Computed values

amorphous silicon magnesium boron oxynitride (Mg/(Si+Mg+B) = 0.23, B/(Si+Mg+B) = 0.05, N/(N+O) = 0.43) by r2SCAN (remark: a learned potential made the glass) -> ε_s 6.90
amorphous Ti0.19La0.1Te0.71O1.95 by r2SCAN+rVV10 (remark: a learned potential made the glass) -> mass density 5.310 g/cm³, modulus of elasticity 49.2 GPa, mean cation coordination number 4.64, average bond length 2.046 angstrom, ΔE_f -1.76 eV atom⁻¹
amorphous Ta0.84La0.16O2.34 by r2SCAN+rVV10 (remark: a learned potential made the glass) -> mass density 7.376 g/cm³, modulus of elasticity 81.7 GPa, mean cation coordination number 5.93, average bond length 2.072 angstrom, ΔE_f -3.15 eV atom⁻¹
amorphous Te0.56Ge0.22Sb0.22 by r2SCAN+rVV10 (remark: a learned potential made the glass) -> mass density 5.697 g/cm³, modulus of elasticity 24.5 GPa, average coordination number Z 2.78, average bond length 2.817 angstrom, ΔE_f 0.0324 eV atom⁻¹
amorphous Si-N (13 at.% N, balance Si, 2.555 g/cc) by r2SCAN+rVV10 (remark: a learned potential made the glass) -> modulus of elasticity 131 GPa, average bond length 2.230 angstrom, ΔE_f 0.0480 eV atom⁻¹, P 1.9 GPa
amorphous Te0.57As0.22Sb0.21 by r2SCAN with HSE06's shift (remark: a learned potential made the glass) -> index of refraction at 1550 nm 4.979
amorphous B50Zn39Ti11 oxide by r2SCAN with HSE06's shift (remark: a learned potential made the glass) -> calculated Tauc gap energy E_T 4.32 eV, index of refraction at 633 nm 1.785
amorphous Hf0.81La0.19O1.91 by r2SCAN with HSE06's shift (remark: a learned potential made the glass) -> calculated Tauc gap energy E_T 5.55 eV, index of refraction at 633 nm 2.078
amorphous Sn0.52Ga0.27In0.11Zn0.1O1.71 by r2SCAN+rVV10 (remark: a learned potential made the glass) -> mass density 6.245 g/cm³, modulus of elasticity 124 GPa, mean cation coordination number 5.35, average bond length 2.032 angstrom, ΔE_f -1.80 eV atom⁻¹
amorphous aluminum barium oxynitride (Ba/(Al+Ba) = 0.44, N/(N+O) = 0.23) by r2SCAN+rVV10 (remark: a learned potential made the glass) -> mass density 4.443 g/cm³, modulus of elasticity 74.1 GPa, mean cation coordination number 5.19, average bond length 2.377 angstrom, ΔE_f -2.69 eV atom⁻¹
amorphous silicon aluminum oxynitride (Al/(Si+Al) = 0.47, N/(N+O) = 0.39) by r2SCAN+rVV10 (remark: a learned potential made the glass) -> mass density 2.951 g/cm³, modulus of elasticity 171 GPa, mean cation coordination number 4.16, average bond length 1.761 angstrom, ΔE_f -2.27 eV atom⁻¹
amorphous Se0.7As0.23Te0.07 by r2SCAN with HSE06's shift (remark: a learned potential made the glass; this method failed a lab check: Tauc gap, between like materials) -> calculated Tauc gap energy E_T 1.24 eV